First-principles data

r2SCAN+rVV10 gives PaTlKI6 [#163] a nearest neighbours (Pa–I) of 3.04 Å, a nearest neighbours (Tl–I) of 3.45 Å and a nearest neighbours (K–I) of 3.46 Å.
r²SCAN gives Zn4Pd4Mg5 [#87] a nearest neighbours (Pd–Zn) of 2.56 Å and a nearest neighbours (Mg–Pd) of 2.60 Å.
r²SCAN gives SnGa6Mg [#123] a nearest neighbours (Ga–Ga) of 2.91 Å, a nearest neighbours (Ga–Sn) of 2.91 Å and a nearest neighbours (Mg–Ga) of 2.91 Å.
r2SCAN+rVV10 gives BiCoYLa2 [#123] a nearest neighbours (La–Co) of 2.53 Å, a nearest neighbours (Y–Co) of 2.77 Å and a nearest neighbours (Y–Bi) of 3.58 Å.
r²SCAN gives Zn4Au5 [#193] a nearest neighbours (Au–Zn) of 2.61 Å and a nearest neighbours (Au–Au) of 2.76 Å.
r2SCAN+rVV10 predicts that Ti2CrNa3Te6 [#12] has a nearest neighbours (Cr–Te) of 2.78 Å, a nearest neighbours (Ti–Te) of 2.82 Å and a nearest neighbours (Na–Te) of 3.14 Å.
r²SCAN gives RuAlAcO6 [#163] a nearest neighbours (Al–O) of 1.90 Å, a nearest neighbours (Ru–O) of 1.91 Å and a nearest neighbours (Ac–O) of 2.53 Å.
r²SCAN gives AuF [#141] a nearest neighbours (Au–F) of 2.07 Å.
r2SCAN+rVV10 predicts that PuAg2SrCl8 [#2] has a nearest neighbours (Pu–Cl) of 2.62 Å, a nearest neighbours (Ag–Cl) of 2.64 Å and a nearest neighbours (Sr–Cl) of 2.78 Å.
r2SCAN+rVV10 gives WCuCsS4 [#11] a nearest neighbours (W–S) of 2.19 Å, a nearest neighbours (Cu–S) of 2.28 Å and a nearest neighbours (Cs–S) of 3.51 Å.
r2SCAN+rVV10 predicts that BiBr2F [#71] has a nearest neighbours (Bi–F) of 2.25 Å and a nearest neighbours (Bi–Br) of 2.88 Å.
r²SCAN gives Cm2Ti2O5S2 [#139] a nearest neighbours (Ti–O) of 1.79 Å, a nearest neighbours (Cm–O) of 2.50 Å and a nearest neighbours (Cm–S) of 2.84 Å.
r²SCAN predicts that Sc5Ge2 [C2/c] has a nearest neighbours (Sc–Ge) of 2.72 Å.
r²SCAN gives Ga4RhNi2Sr [#166] a nearest neighbours (Ni–Ga) of 2.44 Å, a nearest neighbours (Rh–Ga) of 2.56 Å and a nearest neighbours (Sr–Ga) of 3.20 Å.
r²SCAN gives Li3Cd2RhO6 [C2/m] a nearest neighbours (Rh–O) of 1.97 Å, a nearest neighbours (Li–O) of 1.99 Å and a nearest neighbours (Cd–O) of 2.30 Å.
r2SCAN+U+rVV10 predicts that NiOF3 [#2] has a nearest neighbours (O–O) of 1.15 Å and a nearest neighbours (Ni–F) of 1.73 Å.